GeSiCSn (P3m1), (11-20) surface, 5.6 Å film / PBE+D3 / N(E) within ~0.2 eV of EF 0.341 states/eV per atom